harmonic transition-state theory on optB88-vdW//rev-vdW-DF2 predicts that the reaction MoO2(NH)Cl* → MoO2(HCl)N* on Mo/N-terminated β-Mo2N(001) (remark: the same calculation in rev-vdW-DF2 missed its lab check on barriers) has a log10 of the backward rate constant in s⁻¹ (300 °C) of 11.8.

harmonic transition-state theory on rev-vdW-DF2 predicts that the dissociation of adsorbed BBr$_2$ into adsorbed BBr and Br on Mo(110) (remark: this method missed its lab check on barriers; no saddle, as the path falls straight to the products; a reactant or product has no intact minimum) has a log10 of the backward rate constant in s⁻¹ (300 °C, per site at unit coverages) of 3.4.

harmonic transition-state theory on RPBE//rev-vdW-DF2 gives Mo(C$_6$H$_6$)$_2$(ads) → Mo(C$_6$H$_6$)(ads) + C$_6$H$_6$(ads) on Si-terminated t-MoSi$_2$(112) (remark: the path may rise further; only an estimate, as no saddle converged) a log10 of the backward rate constant in s⁻¹ (300 °C, per site at unit coverages) of -26.8 and a log10 of the reaction probability per collision from the gas (300 °C) of -23.0.

harmonic transition-state theory on optB88-vdW//rev-vdW-DF2 gives the Nb(CH$_2$)* ⟶ Nb* + CH$_2$* dissociation on the Si-terminated (10$\bar{1}$2) facet of NbSi$_2$ (remark: the same calculation in rev-vdW-DF2 missed its lab check on barriers; the surface itself rearranges) a log10 of the backward rate constant in s⁻¹ (300 °C, per site at unit coverages) of 7.1.

harmonic transition-state theory on RPBE//rev-vdW-DF2 gives Cu(111): BH$_2$OC(CF$_3$)(CHC(CF$_3$)(O))* -> BHOC(CF$_3$)(CHC(CF$_3$)(O))* + H* a log10 of the backward rate constant in s⁻¹ (300 °C, per site at unit coverages) of 10.5 and a log10 of the reaction probability per collision from the gas (300 °C) of -22.9.

harmonic transition-state theory on optB88-vdW//rev-vdW-DF2 predicts that Cu* + Al(C$_2$H$_5$)$_3$I* → Cu(C$_2$H$_5$)* + Al(C$_2$H$_5$)$_2$I* on Al-terminated θ-CuAl$_2$(001) (remark: the same calculation in rev-vdW-DF2 missed its lab check on barriers; the saddle is only one stage's, and another may be higher; DFT didn't follow the whole path; further bonds break past the saddle) has a log10 of the backward rate constant in s⁻¹ (300 °C, per site at unit coverages) of 3.0.

harmonic transition-state theory on rev-vdW-DF2 predicts that the reaction O2* → 2 O* on Ru(0001) precovered with 1.3 dmbd per nm² (1.59 nm² cell, dmbd: 2,3-dimethylbutadiene) (remark: this method missed its lab check on clean surfaces' barriers) has a log10 of the backward rate constant in s⁻¹ (300 °C, per site at unit coverages) of -20.4.

harmonic transition-state theory on RPBE//rev-vdW-DF2 gives the bond-breaking step that turns adsorbed SiHF into adsorbed SiF plus hydrogen adatom on Si/Ti-terminated Ti$_5$Si$_3$(0001) (remark: its magnetic state may differ from rev-vdW-DF2's; the program warned about an electronic state; the barrier may be too low, as DFT didn't follow the whole path) a log10 of the backward rate constant in s⁻¹ (300 °C, per site at unit coverages) of -0.3.